| Crystal | Symmetry | Case | Theory | Remark | Largest spin moment on one atom [μB] |
|---|---|---|---|---|---|
| GeSb4STe6 | P-3m1 | Ti substituting for Sb (next to 6 Te), 1 in 16 | r2SCAN+rVV10 | doubtful: the run may have ended in a false, metastable or unconverged electronic or spin state | 1.028 |